Simulation summary

When vapor-phase SiCl₂ insertion into a bond of Pt(CH₃)₂(CO)₂ producing Pt(SiCl₂CH₃)(CH₃)(CO)₂ is calculated with CCSD(T)//ωB97X-D3(BJ) (remark: the same calculation in ωB97M-V missed its lab check on activation energies; its basis overbinds saddles with such heavy atoms, so the barrier is probably too low), the activation enthalpy at 298 K (from separated reactants, singlet path) is -17.1 kJ/mol. We ran PBEsol on r2SCAN geometries on substitutional In on the Zr site in amorphous Ru₅₀Zr₅₀ (average over sites) (remark: not checked against measurements; a learned potential made the glass; only 1 site gave a value) and found that its substitution energy (against bulk In and bulk Zr) is 0.85 eV. When a C atom (bonded to 2 H and 2 C; one of 2 alike) of intact adsorbed BuPO3H2 on hydroxyl-covered monoclinic ZrO₂(1̄11) with a bridging OH density of 4.5 × 10¹⁴ cm⁻² (coverage 0.75 × 10¹⁴ cm⁻²) is calculated with r2SCAN on r2SCAN+rVV10 geometries (remark: at best metastable, as a reacted form is lower), the Bader charge of C (ground state) is 0.08 e, the Bader charge of C (with the core hole, counting its charge) is -1.06 e, the adsorbate's gain of Bader electrons with the core hole (which overstates the charge transfer) is 0.07 and the range of the initial-state C 1s shifts over the like atoms (highest less lowest) is 0.15 eV. We ran PBEsol on r2SCAN geometries on a Bi_Pd center in hexagonal dipalladium silicide (Pd₂Si) (P6̄2m, #189) (energetically preferred site among the inequivalent ones) (remark: not checked against measurements) and found that its solution energy (against bulk Bi and bulk Pd) is 2.49 eV. We ran r²SCAN on osmium diffusing interstitially in hexagonal hafnium diboride (HfB₂) (P6/mmm, #191) and found that its magnetic moment of Os (in the lowest state) is 0 μB, its relaxation volume (in the lowest state) is 31.3 Å³, its shortest Os-B distance (in the lowest state) is 2.02 Å and its shortest Os-Hf distance (in the lowest state) is 2.61 Å. We ran LAK on r2SCAN geometries on a Zn atom (bonded to 4 O; 4.00 Å from the defect) at an O vacancy holding one H (charge -1; as H on metal; the missing O was bonded to 2 In and 1 Ga; nearest metals Zn at 1.6 Å, Ga at 1.7 Å, In at 2.3 Å, In at 2.5 Å and In at 3.7 Å) in In-Ga-Zn oxide (amorphous, 1:2:1 metal atomic ratio) (remark: such values missed their lab check; a learned potential made the glass; metals trap two of the electrons, and in HSE06 such forms are almost never as stable as charge +1) and found that its quadrupole coupling C_Q of ⁶⁷Zn is 11.8 MHz. We ran PBEsol on a Ni_Ge center in germanium-I (charge state q = 0) (remark: rough, as its electronic state depends on the k-points; the host's gap nearly or wholly closes in this functional; rough, as an atom is too loosely held to be harmonic; the force constants are rough) and found that its on-site force constant of Ni (softest direction) is 9.8 eV/Å², its on-site force constant of Ni (intermediate direction) is 9.8 eV/Å² and its on-site force constant of Ni (stiffest direction) is 14.4 eV/Å². We ran r2SCAN+rVV10 on the band of the Si-O stretch of OH bonded to Si (5 modes per cell) at the reacting site before the step O-H* + MoO2Cl2 → O-MoO2Cl* + HCl on fully OH-passivated Si(111) (one group on each first-layer atom) (cell covering 1.2 square nanometres) (remark: not checked against measurements; an idealized termination) and found that its infrared intensity (per cell, field normal to the surface) is 230 km/mol. We ran ωB97M-V//r2SCAN+rVV10 on CO on the GaAs(100) 2×2 reconstruction, As-dimer terminated, one H per dimer (associative (non-dissociative) adsorption at 0.78 nm⁻²) (remark: not checked against measurements) and found that its adsorption energy (negative if bound) is -0.21 eV. We ran r²SCAN on polar o-HfO₂ with 6.25% of the cations replaced by Ba and 3.12% of the O sites left vacant as compensation ((001) layer, +2% biaxial strain, one quasi-random Hf₃₀Ba₂O₆₂ structure, lowest polarization-inversion path found with no constraint on the path, 32 formula units) (remark: not checked against measurements) and found that its switching barrier is 24.1 meV per formula unit. We ran r2SCAN ΔSCF on r2SCAN+rVV10 geometries on a Mo atom (in C8H24MoN4; bonded to 4 N, and to 2 O of the surface) of reacted Mo(NMe2)4 (inserted into a surface Si-O bond) on amorphous SiO2 with 4.1 F per nm² (coverage 0.69 per nm²) (remark: its lab check passed, but had no case like this; one small patch, and a learned potential made the glass; the surface is metastable, as it has a lower form; its calibration, in a metal, may not carry over; other products may be lower; less sure for a transition metal in a compound) and found that its core-level Mo 3d5/2 binding energy (from the vacuum level of the adsorbate-free surface, calibrated to one measured line) is 234.12 eV. We ran PBE0-D3(BJ)/SMD//B3LYP-D4 on Si–C bond cleavage in the SiC or SiCO cluster model SiF₃-CH₂CH₂SiH₃ by F⁻ in aqueous solution (1 M etchant, 3 more waters treated explicitly, associative channel, distinct from the lowest-lying path found) (remark: this method missed its lab check) and found that its Gibbs energy barrier at 25 °C (largest rise from the reactants or any minimum reached first) is 133.5 kJ/mol. We ran HSE06 on a Hg_Al center in w-aluminium nitride (charge +1, spin 1, about Cs symmetry, nucleus: Al with 4 N at 1.87 to 1.89 Å, 1.89 Å from the atom with the most spin, mean of 2 alike) and found that its net spin on the atom (in its Voronoi cell) is -0.002 electrons, its net s spin on the atom (in its PAW sphere) is -0.003 electrons, its net p spin on the atom (in its PAW sphere) is -0.004 electrons and its net d spin on the atom (in its PAW sphere) is 0.004 electrons. When a Zn atom (bonded to 4 O; 2.45 Å from the defect) at interstitial H (charge +1; as a hydroxyl; nearest metals Zn at 2.4 Å, Zn at 2.4 Å, Zn at 2.5 Å, Zn at 2.5 Å and Zn at 2.7 Å) in amorphous Ga-Zn oxide (Ga:Zn = 1:5) is calculated with r²SCAN (remark: such values missed their lab check; a learned potential made the glass), the quadrupole coupling C_Q of ⁶⁷Zn is -18.7 MHz and the field-gradient asymmetry η is 0.52. We ran ωB97M-V/SMD//B3LYP-D4 on Si–Ge bond cleavage in SiH(GeH₃)₂-GeH₃ (a cluster model of SiGe) by NH₂O⁻ in aqueous solution (microsolvated by 3 extra waters, 1 mol/L etchant, associative route) (remark: this method missed its lab check; the change with temperature is unreliable; ωB97M-V's barriers for Ge and SiGe are far above those from measured etch rates) and found that its Gibbs energy barrier at 80 °C (largest rise from the reactants or any minimum reached first) is 70.7 kJ/mol and its log10 of the Eyring rate per bond in s⁻¹ (80 °C, 1 mol/L of etchant) is 2.4. When a complex of one oxygen vacancy and 2 hydrogen atoms near the interface of HfO₂ on Si(001) (in amorphous HfO₂, 2.7 Å from interface 1, where the upper (001) face of Si meets HfO₂) is calculated with HSE06 (remark: one site in one model; this method missed its lab check), the transition level above valence band of Si (+2/0) is 0.95 eV. When substitutional defect Cr_W in an unsupported 2H-WTe₂ sheet one monolayer thick is calculated with HSE06, the most stable charge with Fermi level in mid gap is 0.00 e, the highest stable charge is 0.00 e and the lowest stable charge is -1 e. We ran optB88-vdW//rev-vdW-DF2 on the reaction HCOOH* → CHOH* + O* on Ru(0001) precovered with 1.3 chd per nm² (1.59 nm² cell, chd: 1,3-cyclohexadiene) (remark: the same calculation in rev-vdW-DF2 missed its lab check on clean surfaces' barriers; the search may have missed a lower arrangement of the layer; the clean surface's cell may differ in width) and found that its energy of the transition state less that on the clean surface, both relative to the gas is 0.06 eV. We ran PBEsol on r2SCAN geometries on Be migration by the vacancy mechanism in RhSi (Pnma) (on Si's site, paired with a vacancy of Si, axes b < a < c) (remark: not checked against measurements) and found that its solute-vacancy binding energy (positive if they attract) is 0.02 eV. When a single Co adatom on Al(111) with Zn in a quarter of its top layer is calculated with r2SCAN+rVV10 (remark: this method missed its lab check on metal adatoms; a lower site may have been missed; functionals disagree on its spin; the added element's arrangement is assumed; one such structure, met by chance), the adsorption energy from the free atom, once it has entered or rearranged the surface is -5.057 eV. We ran rev-vdW-DF2 on Rh(EtCp)(cod) adsorbed on Rh(211) precovered with 7.9 O per nm² (1.78 nm² cell, cod: 1,5-cyclooctadiene) and found that its net Bader charge on the adsorbate is 0.52 e, its work function change on adsorption is -1.46 eV and its highest harmonic wavenumber of the adsorbate is 3139 cm-1. When an ordered monolayer of the thiol C4H10S (R-SH → RS* + H*, R = butyl, H* on a surface anion) on bare tetragonal SrTiO3(001), TiO2-ended (areal density 4.95 nm⁻², 3-molecule supercell) is calculated with rev-vdW-DF2 (remark: protons moved, so the layer isn't quite the equation's product), the number of gauche bonds in the tails is 0 per cell, the mean number of bonds to the surface is 1 per molecule and the mean bond length from the molecule's S to the surface's Ti is 2.46 Å. We ran RPBE//rev-vdW-DF2 on CH₃C(CH)NH₂* on Co/Si-terminated CoSi₂(110) (remark: the same calculation in rev-vdW-DF2 missed its lab check) and found that its formation energy (against CH4(g), NH3(g) and H2(g)) is 3.40 eV. When an In atom (bonded to 6 O at 2.10 to 2.37 Å) in a-In-Zn-O (cation ratio In:Zn = 5:1) (melt-quench model no. 6, without defects) is calculated with LAK on r2SCAN geometries (remark: such values missed their lab check, which had only other elements; a learned potential made the glass), the quadrupole coupling C_Q of ¹¹⁵In is 172 MHz. We ran PBEsol on the band of the antisymmetric Mo-C stretch of C bonded to three Mo and O (mixed with the skeletal bend at C bonded to three Mo and O; one mode per cell) at the reacting site after the step W(CO)6 → W(CO)5* + CO* on clean (110) surface of molybdenum (cell covering 1.1 square nanometres) (remark: such values missed their lab check in r2SCAN+rVV10; the product may have lower forms) and found that its harmonic wavenumber is 311 cm-1. We ran HSE06 on r2SCAN+rVV10 geometries on antipolar orthorhombic (Pbca) ZrO₂ co-doped with 6.25 cat.% Ca and 6.25 cat.% W (σ = 0, single SQS configuration, Zr₂₈Ca₂W₂O₆₄) (remark: not checked against measurements) and found that its energy relative to the polar Pca21 phase is -5.3 meV per formula unit. When SiH₂I/N(CH₃)₂-covered tetragonal WSi₂(112) (Si-terminated, 4.0 N(CH₃)₂/nm²) (1.24 nm² of surface per periodic cell) is calculated with optB88-vdW//rev-vdW-DF2 (remark: the same calculation in rev-vdW-DF2 missed its lab check on clean surfaces; an adsorbed state may be short-lived), the change in adsorption energy from the clean surface (positive if weaker) is 0.48 eV. When the product complex for the gas-phase protonolysis reaction TaH₂(CH₃O)₃ + H₂ → TaH₃(CH₃O)₂ + CH₃OH (S = 0) is calculated with ωB97X-D3(BJ), the H-O distance (bond that the reaction forms) is 0.97 Å and the H-O Mayer bond order (bond that the reaction forms) is 0.93. When the elementary step CHCHNH* + * → CHCHN* + H* on Ni₂Al₃(101̄1) with Al termination is calculated with RPBE//rev-vdW-DF2, the activation barrier from the adsorbed reactant is 1.90 eV. When a Zn atom (bonded to 4 O; 2.71 Å from the defect) at an O vacancy with one H 4.2 Å away (charge -1; as H on metal; the missing O was bonded to 4 Zn; the metals nearest to the vacant site are Zn at 1.5 Å, Zn at 1.7 Å, In at 2.1 Å, Zn at 2.7 Å and Zn at 3.3 Å) in In-Ga-Zn oxide (amorphous, 1:1:4 metal atomic ratio) is calculated with r²SCAN (remark: such values missed their lab check; a learned potential made the glass; it may ionize in a larger cell; metals trap two of the electrons, and in HSE06 such forms are almost never as stable as charge +1), the quadrupole coupling C_Q of ⁶⁷Zn is 27.9 MHz and the field-gradient asymmetry η is 0.71. When Ca on Ga's site next to interstitial H in β-Ga2O3 (C2/m) (on the Ga site with 6 O neighbours at a mean 2.00 Å, net spin 1 μB at charge +1 and 0 μB at charge 0) is calculated with DD-r2SCAN (remark: the carrier changes its orbital on the way; the host also self-traps holes; such barriers missed their lab check, and real ones can be far lower), the Marcus capture barrier (hole capture at charge 0) is 0.00 eV. We ran rev-vdW-DF2//r2SCAN+rVV10 on the ligand transfer F* + BCl3 → Cl* + BFCl2, which hands Cl to a top Li atom (originally bonded to 5 F) on (100) surface of LiF (simulation cell with a 1.18 nm² cross-section parallel to the surface) (remark: r2SCAN+rVV10 missed its lab check on barriers; a lower path may exist; the saddle may be that of another motion) and found that its activation barrier (from the adsorbed state) is 0.48 eV, its transition-state energy (relative to the separated reactants) is -0.14 eV and its reverse barrier (from the adsorbed state) is 0.37 eV.